Calculated properties

With ensemble Monte Carlo (on r2SCAN's valleys corrected by HSE06), we obtain for Cd3Ga2As2Se2S (Cm) a transient electron drift velocity averaged over the initial 50 nm at 100 kV/cm of 4.61 10⁷ cm/s and an electron v_d (100 kV/cm) of 0.73 10⁷ cm/s.
With ensemble Monte Carlo (on r2SCAN's valleys corrected by HSE06), we obtain for Mg2SnO4 (Cmmm) a transient electron drift velocity averaged over the initial 50 nm at 100 kV/cm of 1.00 10⁷ cm/s and an electron v_d (100 kV/cm) of 1.06 10⁷ cm/s.
With ensemble Monte Carlo (on r2SCAN's valleys corrected by HSE06), we obtain for Hg3Zn3Se2S4 (P-4m2) (bands: hse06, direction: fastest, kelvin: 300, field: 100, length: 50) a transient electron drift velocity averaged over the initial 50 nm at 100 kV/cm of 3.42 10⁷ cm/s and a μ_e along the field (Monte Carlo) of 720 cm² V⁻¹ s⁻¹.
Calculations on CdI (P-3m1) (bands: hse06, direction: fastest, kelvin: 300, field: 100, length: 50) with ensemble Monte Carlo (on r2SCAN's valleys corrected by HSE06) yield a transient electron drift velocity averaged over the initial 50 nm at 100 kV/cm of 0.91 10⁷ cm/s and a μ_e along the field (Monte Carlo) of 190 cm² V⁻¹ s⁻¹.